With DFT (PBEsol), we obtain for Ba4RbCs3I12 (No. 6) a mean distance from Cs to its 8 nearest neighbours of 3.907 Å and a mean distance from Rb to its 8 nearest neighbours of 3.822 Å.